Within the study of adsorption in HSE06 (starting from r2SCAN+rVV10's structures), the (001) surface of Cs3VSe4 in Pnma (slab: large) is found to have an adsorption energy of H by HSE06 of 0.01 eV.

Ga2BeSe4 in I-42m was studied in r2SCAN, where its electronic permittivity by r2SCAN equals 6.81.

VZr6GdO16 in P1 was studied in r2SCAN, where its volume equals 11.8 Å³ per atom.

Within HSE06, Cs3Bi2Cu3O6 in R-3m is found to have a volume of 24.4 Å³ per atom.

Within r2SCAN+rVV10, the (10-2) surface of Sr3GaSb3 in P21/c is found to have a surface energy of 0.67 J/m².

Ca2BaN2 in P-3m1 was studied in HSE06, where its computed band gap equals 2.07 eV.

Within HSE06 without dispersion (on r2SCAN+D4's structures), BiScO4H2 in Cm (scheme: MBD-FI, parts: layers) is found to have an exfoliation energy in HSE06 without a dispersion term of 38.7 meV/Å².

Nb6Li3O11 in P-3m1 was studied in r2SCAN (remark: the magnetic order is undecided), where its largest atomic moment equals 0.17 μB, its magnetisation equals 0.15 T, its size of the spin polarisation at Fermi level equals 95 % and its lead of parallel spins over the best other order equals 0.0 meV per magnetic atom.

Within r2SCAN, TaZnSi2N4 in P-6m2 is found to have a shear modulus of 91 GPa and a Young's modulus of 218 GPa.

Within r2SCAN, ThGe in P63/mmc is found to have a formation energy of -0.87 eV per atom.

Within r2SCAN, Al3CoTi2(12-32) surface in R-3m is found to have a surface energy of 1.97 J/m².

Within r2SCAN+rVV10, BeZn3Te4(0 1 0) surface in Pmn21 is found to have a surface energy of 0.43 J/m².

Within r2SCAN+U, Mg7NiMo16O32 in Cmm2 is found to have a shear modulus of 36 GPa and a Young's modulus of 99 GPa.

RhCuAl2 in Fm-3m was studied in r2SCAN+rVV10, where its density equals 7.01 g/cm³, its energy above competing phases equals 80 meV/atom, its cohesive energy equals 5.02 eV/atom and its states at Fermi level equals 0.33 per eV per atom.

VAg2CsSeS3 in C2 was studied in r2SCAN+rVV10, where its magnetic moment equals 0.00 μB per atom.

LaB2C2(0 0 1) surface in P4/mbm (slab: large) was studied in RPBE, where its adsorption energy of H by RPBE equals -0.42 eV.